Computed values

When Ti2HfN4 (space group C2/m) is calculated with DFT (r2SCAN), the ΔHf is -1.70 eV per atom. When CoScB4 (space group Pbam) is calculated with DFT (r2SCAN), the ΔHf is -0.65 eV per atom. We ran DFT (r2SCAN) on Nb4Si3 (space group I4/mcm) and found that its ΔHf is -0.66 eV per atom. We ran DFT (r2SCAN) on Nb2HfO5 (space group P-1) and found that its ΔHf is -2.90 eV per atom. We ran DFT (r2SCAN) on ordered Cs0.25Rb0.75Au (space group Pmm2) and found that its ΔHf is -0.34 eV per atom. We ran DFT (r2SCAN) on Co7B (space group Im-3m) and found that its ΔHf is 0.13 eV per atom. As measured, MoB (phase not stated) has a formation enthalpy of -21 kcal/mol (298 K). We ran DFT (r2SCAN) on molybdenum monoboride (space group P-6m2) and found that its ΔHf is 0.09 eV per atom. When GaMn (space group P21) is calculated with DFT (r2SCAN), the ΔHf is -0.13 eV per atom. When LiAgGeO2 (space group P21/c) is calculated with DFT (r2SCAN), the ΔHf is -1.49 eV per atom. We ran r²SCAN+rVV10 on WHgI6 (space group P-3) and found that its ΔHf is -0.11 eV per atom. When Ti7SiN8 (space group Fm-3m) is calculated with DFT (r2SCAN), the ΔHf is -1.67 eV per atom. When Mg2BiSe3F (space group P21/c) is calculated with r²SCAN+rVV10, the ΔHf is -1.56 eV per atom. We ran DFT (r2SCAN) on Sr5O3 (space group Pmmn) and found that its ΔHf is -2.18 eV per atom. We ran r²SCAN+rVV10 on Sc2CuTe2F4 (space group Pmm2) and found that its ΔHf is -2.77 eV per atom. We ran DFT (r2SCAN) on Zn5La4P (space group P-3m1) and found that its ΔHf is -0.61 eV per atom. We ran DFT (r2SCAN) on Ta5ZrC2 (space group C2) and found that its ΔHf is -0.38 eV per atom. When Na2Mg6C7O21 (space group P-3c1) is calculated with hybrid DFT (HSE06), the ΔHf is -2.06 eV per atom. When VMn2S4 (space group Cmmm) is calculated with r²SCAN+rVV10, the ΔHf is -1.08 eV per atom. When TaHf2CaO6 (space group Immm) is calculated with r²SCANh, the ΔHf is -3.46 eV per atom. We ran DFT (r2SCAN) on BaKAs (space group F-43m) and found that its ΔHf is -0.97 eV per atom. When W2Ge (space group P4/nmm) is calculated with DFT (r2SCAN), the ΔHf is 0.08 eV per atom. We ran DFT (r2SCAN) on Be2CdO3 (space group Pca21) and found that its ΔHf is -2.35 eV per atom. When Zr2HfO6 (space group Pbca) is calculated with DFT (r2SCAN), the ΔHf is -3.75 eV per atom. When Lu3O4 (space group C2/c) is calculated with DFT (r2SCAN), the ΔHf is -3.58 eV per atom. When YNb3C3 (space group P42/mnm) is calculated with DFT (r2SCAN), the ΔHf is -0.65 eV per atom. We ran DFT (r2SCAN) on Cu7O8AsF4 (space group Fdd2) and found that its ΔHf is -1.12 eV per atom. When Te2S5 (space group P212121) is calculated with DFT (r2SCAN), the ΔHf is 0.06 eV per atom. We ran DFT (r2SCAN) on MnLaSi2 (space group Cmcm) and found that its ΔHf is -0.66 eV per atom. When AlLiBPN4 (space group I-4) is calculated with DFT (r2SCAN), the ΔHf is -1.10 eV per atom. When ZnSc2CrO6 (space group P-1) is calculated with r²SCAN+U, the ΔHf is -2.88 eV per atom. In the lab, FeTe2 (Pnnm) shows a formation enthalpy of -17.2 kcal/mol, or -0.249 eV/atom (298 K). When marcasite FeTe2 (space group Pnnm) is calculated with r²SCAN+rVV10, the ΔHf is -0.10 eV per atom. We ran DFT (r2SCAN) on Ga3AuO6 (space group P2/m) and found that its ΔHf is -1.49 eV per atom.